{"formula": "MgAl2Ge2", "sg": "P-3m1, trigonal", "xc": "PBEsol+SOC", "density of states within about 0.2 eV of the Fermi level [states/eV per atom]": 0.178}
{"formula": "Ti2PtS3Se3", "sg": "P3m1, trigonal", "xc": "r2SCAN+rVV10", "remark": "doubtful: it includes the strain energy of another functional's geometry", "formation energy [eV/atom]": -1.11}
{"formula": "Ga3PNSb", "sg": "Cm", "xc": "HSE06", "formation energy [eV/atom]": -0.05}
{"formula": "Sn2Cd2Se3Te", "sg": "Pm, monoclinic", "xc": "SevenNet-l3i5 (machine-learned potential)", "remark": "doubtful: it relaxed to a cell whose proportions differ from the given one's by over 8%", "lowest optical phonon at the zone centre (negative if imaginary) [cm⁻¹]": -28.91}
{"formula": "BaSrTa2O6", "sg": "P4/mmm, tetragonal", "case": "+3.6% shear strain between [001] and [110]", "xc": "vdW-DF-cx", "computed band gap [eV]": 0.00}
{"formula": "TaNbCo3Cu", "sg": "R3m, rhombohedral", "case": "+3% biaxial strain in the (0001) plane, other dimensions held", "xc": "LDA (VWN)", "density of states within about 0.2 eV of the Fermi level [states/eV per atom]": 1.228}
{"formula": "ScSeF", "sg": "C2/m, monoclinic", "case": "+2.25% biaxial strain in the (001) plane", "xc": "LMBJ", "computed smallest direct gap [eV]": 2.583}
{"formula": "TiRuSi", "sg": "P-62m, hexagonal", "xc": "r2SCAN", "formation energy [eV/atom]": -0.90}
{"formula": "Pd2CuSn4", "sg": "R-3m, rhombohedral", "case": "at 3 GPa", "xc": "LDA", "density of states within about 0.2 eV of the Fermi level [states/eV per atom]": 0.360}
{"formula": "Ti2PtS4Se2", "sg": "P3m1", "xc": "r2SCAN+D3(BJ)", "volume [Å³/atom]": 20.1}
{"formula": "AuAlS2", "sg": "I4/mcm", "case": "on the lattice of InAlS2", "xc": "LDA", "density of states within about 0.2 eV of the Fermi level [states/eV per atom]": 0.241}
{"formula": "VMnGa", "sg": "I4mm, tetragonal", "case": "+1.5% uniaxial strain along [001]", "xc": "r2SCAN", "mean transverse strain [%]": -0.441}
{"formula": "SrThBr6", "sg": "C2/m, monoclinic", "xc": "PET-MAD-S 1.6+D3(BJ) (machine-learned potential)", "remark": "without LO-TO splitting", "highest zone-center phonon frequency [cm-1]": 189}
{"formula": "ZnLi3", "sg": "Pm-3m", "case": "on the lattice of ZnAg3", "xc": "MS2", "density of states within about 0.2 eV of the Fermi level [states/eV per atom]": 0.386, "mean Fermi velocity [10⁵ m/s]": 8.005}
{"formula": "TiN", "sg": "R3m", "experiment": "TiN (phase not stated): band gap 0 eV (metallic, no gap)", "xc": "optB88-vdW", "computed band gap [eV]": 0.00}
{"formula": "ZnHg5Se4Te2", "sg": "P3m1, trigonal", "xc": "r2SCAN+SOC", "volume [Å³/atom]": 30.1}
{"formula": "In2PN", "sg": "P-4m2, tetragonal", "xc": "PET-OMat-S (machine-learned potential)", "volume [Å³/atom]": 20.8}
{"formula": "SrInAlGe2", "sg": "P3m1, trigonal", "xc": "PBEsol", "formation energy [eV/atom]": -0.34}
{"formula": "Rb2SeCl6", "sg": "Fm-3m, cubic", "case": "on the lattice of Rb2SnCl6", "xc": "PBEsol", "computed smallest direct gap [eV]": 2.741}
{"formula": "Mg2In3", "sg": "R-3m, rhombohedral", "xc": "HISS", "remark": "doubtful", "density of states within about 0.2 eV of the Fermi level [states/eV per atom]": 0.357}
{"formula": "Cs2La2ZnCdSe6", "sg": "Amm2, orthorhombic", "xc": "WC", "computed smallest direct gap [eV]": 2.131}
{"formula": "Ru5Ni", "sg": "P-6m2, hexagonal", "xc": "HSEsol", "volume [Å³/atom]": 12.6}
{"formula": "La3Y3InGa2Ge3", "sg": "C2, monoclinic", "case": "+3% biaxial strain in the (001) plane, other dimensions held", "xc": "HSE06", "density of states within about 0.4 eV of the Fermi level [states/eV per atom]": 0.589, "energy relative to the unstrained cell [meV/atom]": 22.66, "mean in-plane stress, positive in tension [GPa]": 4.250}
{"formula": "TiPtAu", "sg": "I4mm", "xc": "MACE-MPA-0 (machine-learned potential)", "formation energy [eV/atom]": -0.70}